Calculated properties

LiRuO3 in R3c; PBEsol+DMFT; largest local d moment surviving at long times in the paramagnet: 0.801 μB; largest instantaneous d-shell magnetic moment: 1.857 μB; effective mass enhancement: 1.804
MoCu2 in I4/mmm; PBEsol+DMFT; largest local d moment surviving at long times in the paramagnet: 0.126 μB; largest instantaneous d-shell magnetic moment: 1.770 μB; effective mass enhancement: 1.092
Nb2WReTe8 in Pmm2; PBEsol+DMFT; largest local d moment surviving at long times in the paramagnet: 0.270 μB; largest instantaneous d-shell magnetic moment: 1.756 μB; effective mass enhancement: 1.113
RhPd3 in Pmmm; PBEsol+DMFT; largest local d moment surviving at long times in the paramagnet: 0.384 μB; largest instantaneous d-shell magnetic moment: 1.325 μB; effective mass enhancement: 1.316
K3VTe4 in I-43m; PBEsol+DMFT; largest local d moment surviving at long times in the paramagnet: 0.000 μB; largest instantaneous d-shell magnetic moment: 1.798 μB
La2OsRhSi4 in Amm2; PBEsol+DMFT; largest local d moment surviving at long times in the paramagnet: 0.000 μB; largest instantaneous d-shell magnetic moment: 1.171 μB; effective mass enhancement: 1.009
Zr3MoSe6 in R-3; PBEsol+DMFT; largest local d moment surviving at long times in the paramagnet: 1.456 μB; largest instantaneous d-shell magnetic moment: 2.139 μB
CsNa2VSe4 in I-42m; PBEsol+DMFT; largest local d moment surviving at long times in the paramagnet: 0.035 μB; largest instantaneous d-shell magnetic moment: 1.718 μB